the reaction CH3CCH* → CH2CCH* + H* on Mo(321) by harmonic transition-state theory on optB88-vdW//rev-vdW-DF2 (remark: the same calculation in rev-vdW-DF2 missed its lab check on barriers) -> log10 of the forward rate coefficient in s⁻¹ at 200 °C 7.7, log10 of the forward rate coefficient in s⁻¹ at 300 °C 8.6, log10 of the forward rate coefficient in s⁻¹ at 400 °C 9.2, 300 °C reverse rate constant per site at unit coverages, log10(k/s⁻¹) 6.3, log10 of the reaction probability per gas-surface collision at 300 °C 0.0
*BH3 → *BH2 + *H over Rh(111) by harmonic transition-state theory on optB88-vdW//rev-vdW-DF2 (remark: the same calculation in rev-vdW-DF2 missed its lab check on barriers) -> log10 of the forward rate coefficient in s⁻¹ at 200 °C 13.0, log10 of the forward rate coefficient in s⁻¹ at 300 °C 13.1, log10 of the forward rate coefficient in s⁻¹ at 400 °C 13.1, 300 °C reverse rate constant per site at unit coverages, log10(k/s⁻¹) 11.1, log10 of the reaction probability per gas-surface collision at 300 °C 0.0
splitting of surface-bound BOC(CH3)(CHC(CH3)(O)) into surface-bound acac and one B adatom on the (10-11) face of Ru, acac: acetylacetonate by harmonic transition-state theory on optB88-vdW//rev-vdW-DF2 (remark: the same calculation in rev-vdW-DF2 missed its lab check on barriers; the barrier may be too low, as DFT didn't follow the whole path) -> log10 of the forward rate coefficient in s⁻¹ at 200 °C 1.2, log10 of the forward rate coefficient in s⁻¹ at 300 °C 3.2, log10 of the forward rate coefficient in s⁻¹ at 400 °C 4.6, 300 °C reverse rate constant per site at unit coverages, log10(k/s⁻¹) 3.2